Simulation summary

Crystal	Space group	System	Theory	Gold Bader net charge at a total defect charge of +4 [e]	Gold Bader net charge at a total defect charge of +3 [e]	Gold Bader net charge at a total defect charge of +1 [e]
ZrO2	Pca21	interstitial Au	r²SCAN	1.22	1.02	0.37